Calculated properties

At the PBEsol on r²SCAN geometries level, vacancy-mediated migration of zinc in orthorhombic RhSi (space group #62) (on Si's site, paired with a vacancy of Si, axes b < a < c) (remark: not checked against measurements; activation energies built on it missed their lab check) shows an energy barrier for migration parallel to [010] of 0.75 eV, an upper limit on the migration energy for diffusion in all three dimensions of 1.87 eV and an energy of the highest solute–vacancy exchange transition state above the lowest-energy solute–vacancy pair of 0.66 eV.

At the RPBE level, diffusion of the pair of substitutional P and a vacancy on Si sites along the coincidence interface of tetragonal MoSi2(110) with N-terminated TiN(111) (matched at 4:9 surface cells, rotated by 0.1°, TiN strained by 0.9% and 0.6%) (remark: the same calculation in r2SCAN missed its lab check; an idealized interface) shows a migration activation energy E_a,m parallel to [-111] of 1.88 eV, an E_m in the plane, perpendicular to [-111] of 1.88 eV, a lowest activation energy for migration along the boundary minus that in the bulk of 1.11 eV and a migration barrier in the easiest direction minus the bulk's, plus the segregation energy of -0.07 eV.

At the RPBE on r²SCAN geometries level, sodium hopping between interstitial positions in hexagonal NV (space group #187) (remark: not checked against measurements; a structure wasn't relaxed in its final electronic state) shows an energy barrier for migration parallel to [001] of 0.46 eV, an activation energy for migration in three dimensions of 0.91 eV and a formation energy of the highest transition state for Na migration, referenced to bulk Na of 12.01 eV.

At the r²SCAN level, vacancy-mediated migration of osmium in hexagonal AlCV₂ (space group #194) (on Al's site, paired with a vacancy of Al) (remark: not checked against measurements; activation energies built on it missed their lab check) shows a migration energy in the (001) plane of 1.40 eV and an energy of the highest solute–vacancy exchange transition state above the lowest-energy solute–vacancy pair of 1.40 eV.